Calculated properties

According to hybrid DFT (HSE06), La substituting for Al adjacent to an O interstitial (La<sub>Al</sub>–O<sub>i</sub>) in α-Al<sub>2</sub>O<sub>3</sub> in R-3c, No. 167 (charge -1, spin 1/2, about C1 symmetry, nucleus: Al with 6 O at 1.82 to 2.18 Å, 1.85 Å from the atom with the most spin) (remark: this charge is never the stable one; the isotropic part lacks core polarization) has a smallest-magnitude principal value of the ²⁷Al hyperfine tensor of -10.3 MHz, an intermediate-magnitude principal component of A(²⁷Al) of -12.5 MHz and a ²⁷Al principal hyperfine constant A<sub>ii</sub> (largest in magnitude) of -13.1 MHz.

According to hybrid DFT (HSE06), Ru substituting for Al (Ru<sub>Al</sub>) in Al1 N1 (charge -1, spin 1, about C3v symmetry, nucleus: Al with 4 N at 1.86 to 1.93 Å, 3.21 Å from the atom with the most spin, mean of 3 alike) (remark: the ground state is unsure; the isotropic part lacks core polarization) has a smallest-magnitude principal value of the ²⁷Al hyperfine tensor of 4.18 MHz, an intermediate-magnitude principal component of A(²⁷Al) of 4.37 MHz and a ²⁷Al principal hyperfine constant A<sub>ii</sub> (largest in magnitude) of 5.86 MHz.